Calculated properties

compound; symmetry; observed; functional; result
O5SSeSm2Zr2; I4mm, no. 107; -; r²SCAN; "density 5.81 g/cm³; energy above competing phases 12 meV/atom"
Al3CuO6; Pna2_1, no. 33; -; r²SCAN; "density 4.34 g/cm³; energy above competing phases 63 meV/atom; cohesive energy 5.75 eV/atom"
H4Hf5In2; I4/mmm, no. 139; -; r²SCAN; "density 11.20 g/cm³; energy above competing phases 91 meV/atom; cohesive energy 4.50 eV/atom; states at Fermi level 0.57 per eV per atom"
F12In3LiTl2; C2, no. 5; -; r2SCAN+rVV10; "density 5.14 g/cm³; cohesive energy 4.04 eV/atom"
CuS; P-3m1, no. 164; "CuS (P63/mmc): cohesive energy 670.2 kJ/mol, or 3.473 eV per atom (298.15 K, atomisation enthalpy at 298 K); CuS (covellite, P63/mmc): density 4.7 g/cm³"; r²SCAN; "density 4.69 g/cm³; energy above competing phases 45 meV/atom; cohesive energy 3.66 eV/atom; states at Fermi level 0.52 per eV per atom"
Co2Pd2Pt; Cmcm, no. 63; -; r²SCAN; "density 12.82 g/cm³; cohesive energy 4.72 eV/atom; states at Fermi level 0.73 per eV per atom"
Be2GaGeN5Si; C2, no. 5; -; r²SCAN; "density 4.63 g/cm³; cohesive energy 5.26 eV/atom"
Ca7F48Nb8Sn; P1, no. 1; -; r²SCAN; "density 2.88 g/cm³; energy above competing phases 45 meV/atom; cohesive energy 5.27 eV/atom"
N3Nb2Ti2; Pmma, no. 51; -; r²SCAN; "density 6.83 g/cm³; cohesive energy 6.72 eV/atom; states at Fermi level 0.424 per eV per atom"
delafossite CuTaN2; R-3m; -; r²SCAN; "density 9.14 g/cm³; energy above competing phases 147 meV/atom; cohesive energy 6.04 eV/atom"
BiPd; P6_3/mmc, no. 194; density 11.88 g/cm³ (sobolevskite, X-ray density); r²SCAN; "density 11.57 g/cm³; energy above competing phases -47 meV/atom; cohesive energy 3.49 eV/atom; states at Fermi level 0.42 per eV per atom"
CsHf3N4; R-3m; -; r²SCAN; "density 10.51 g/cm³; energy above competing phases 88 meV/atom; cohesive energy 6.42 eV/atom; states at Fermi level 0.18 per eV per atom"
CoTc2TiV2; P-3m1, no. 164; -; r²SCAN; "density 8.32 g/cm³; energy above competing phases 35 meV/atom; cohesive energy 5.61 eV/atom; states at Fermi level 0.42 per eV per atom"
NaO4Ti5; R-3m, no. 166; -; r2SCAN+rVV10; "density 4.73 g/cm³; energy above competing phases 74 meV/atom; cohesive energy 5.97 eV/atom; states at Fermi level 0.39 per eV per atom"
Al7Nb6Pd16; Fm-3m, no. 225; -; LDA; "density 9.50 g/cm³; energy above competing phases 120 meV/atom; states at Fermi level 0.87 per eV per atom"
AlB2-type B2Hf; P6/mmm, no. 191; density 11.2 g/cm³ (AlB2 type, X-ray density), cohesive energy 494 kcal/mol (derived from the formation enthalpy); r²SCAN; "density 11.21 g/cm³; energy above competing phases -271 meV/atom; cohesive energy 7.32 eV/atom; states at Fermi level 0.09 per eV per atom"
KTaO3; Pm-3m; density 7.012 g/cm³ (cubic perovskite); r²SCAN; "density 7.01 g/cm³; energy above competing phases -86 meV/atom; cohesive energy 6.39 eV/atom"
F2Li2Mg5N3O5Ti3; P4mm, no. 99; -; r2SCAN+rVV10; "density 3.99 g/cm³; energy above competing phases 42 meV/atom; states at Fermi level 0.11 per eV per atom"
YThFeCo3Al2; Pmma; -; r²SCAN; "density 7.20 g/cm³; energy above competing phases 95 meV/atom; cohesive energy 4.78 eV/atom; states at Fermi level 0.63 per eV per atom"
Ca2Ga2Si2Sr; Immm, no. 71; -; r²SCAN; "density 3.52 g/cm³; energy above competing phases -3 meV/atom; cohesive energy 3.61 eV/atom; states at Fermi level 0.23 per eV per atom"
CsNb3O7; Pnma; -; r²SCAN; "density 4.92 g/cm³; energy above competing phases 79 meV/atom; cohesive energy 6.33 eV/atom"
MgBe3Te4; Pmn21; -; r2SCAN+rVV10; "density 4.68 g/cm³; energy above competing phases 43 meV/atom; cohesive energy 3.50 eV/atom"
ordered Sn0.5Ge8.5As; R3m, no. 160; -; r2SCAN+rVV10; "density 5.41 g/cm³; energy above competing phases 18 meV/atom; cohesive energy 3.93 eV/atom; states at Fermi level 0.03 per eV per atom"
Ge16Rh6Ru25Ti17; I-43m, no. 217; -; r²SCAN; "density 9.58 g/cm³; energy above competing phases 55 meV/atom; cohesive energy 5.91 eV/atom; states at Fermi level 0.36 per eV per atom"
AcTe3; Cmcm; -; r2SCAN+D4; "density 7.37 g/cm³; energy above competing phases 16 meV/atom; states at Fermi level 0.20 per eV per atom"
CsPt5PbTe2; Cmmm; -; r²SCAN; "density 11.87 g/cm³; cohesive energy 4.42 eV/atom; states at Fermi level 0.25 per eV per atom"
Cu16LiO32Y7; P1, no. 1; -; HSE06; "density 6.00 g/cm³; energy above competing phases 64 meV/atom"
CdMnPd2; P2/m, no. 10; -; r²SCAN; "density 9.93 g/cm³; energy above competing phases 22 meV/atom; cohesive energy 3.61 eV/atom; states at Fermi level 0.21 per eV per atom"
Zn3Ga3O8; R-3m; -; r²SCAN; "density 6.09 g/cm³; energy above competing phases 62 meV/atom; cohesive energy 4.35 eV/atom; states at Fermi level 0.17 per eV per atom"
FLaO3Si; P-62c, no. 190; -; r²SCAN; "density 4.92 g/cm³; energy above competing phases 26 meV/atom; cohesive energy 6.62 eV/atom"
Sc2VC2; P-3m1; -; r²SCAN; "density 4.09 g/cm³; energy above competing phases 86 meV/atom; cohesive energy 6.15 eV/atom; states at Fermi level 0.51 per eV per atom"
AsB2P; Cmmm, no. 65; -; r²SCAN; "density 3.97 g/cm³; energy above competing phases 162 meV/atom; cohesive energy 4.80 eV/atom"